Calculated properties

## akimotoite (MgSiO3) (space group R-3), Pb substituting for Mg, 1 in 8
DFT (r2SCAN) results
theoretical largest eigenvalue gap in the neighborhood of the Fermi level: 4.726 eV
theoretical highest occupied to lowest unoccupied eigenvalue gap: 4.726 eV
experimental value: undoped MgSiO3 (enstatite, Pbca): band gap 8.8 eV (300 K, normal-incidence specular reflectance)